At the r2SCAN+rVV10 level, NpCl4 [I41/amd] shows a density of 4.92 g/cm³, an energy above competing phases of -67 meV/atom and a cohesive energy of 4.21 eV/atom. Measurements on it find a density of 4.92 g/cm³ (given as specific gravity).
According to r2SCAN+rVV10, InAlS2 [I4/mcm] has a density of 3.83 g/cm³, an energy above competing phases of -45 meV/atom and a cohesive energy of 4.15 eV/atom.
According to r2SCAN+U, Co2Cs2O5 [Cmc21] has a density of 4.37 g/cm³ and an energy above competing phases of 87 meV/atom.
According to GGA-PBE, L21 CrCo2Si has a density of 7.35 g/cm³, an energy above competing phases of 25 meV/atom, a cohesive energy of 4.99 eV/atom and a states at Fermi level of 0.62 per eV per atom.
According to r2SCAN+U, Ni3LiNa2O8 [Pm] has a density of 3.97 g/cm³ and an energy above competing phases of 81 meV/atom.
At the r²SCAN level, MnK3O3I [P63/m] shows a density of 3.02 g/cm³ and a cohesive energy of 3.83 eV/atom.
According to GGA-PBE, K2Mo2RuAs3 [Amm2] has a density of 4.97 g/cm³, an energy above competing phases of -51 meV/atom, a cohesive energy of 4.16 eV/atom and a states at Fermi level of 0.47 per eV per atom.
According to r2SCAN+U, Ni2BiLaO6 [Pmc21] has a density of 8.17 g/cm³, an energy above competing phases of 46 meV/atom and a states at Fermi level of 0.06 per eV per atom.
At the r2SCAN+D4 level, AsTeS [Pba2] shows a density of 4.12 g/cm³ and an energy above competing phases of 84 meV/atom.
At the r²SCAN level, Cu4RbS4 [I4/m] shows a density of 4.55 g/cm³, a cohesive energy of 3.61 eV/atom and a states at Fermi level of 0.704 per eV per atom.
At the r²SCAN level, LaCd2O2(AsO4) [Cmc21] shows a density of 6.20 g/cm³, an energy above competing phases of 81 meV/atom and a cohesive energy of 4.58 eV/atom.
At the r2SCAN+U level, NiCsF6 [R-3] shows a density of 4.02 g/cm³ and an energy above competing phases of 59 meV/atom.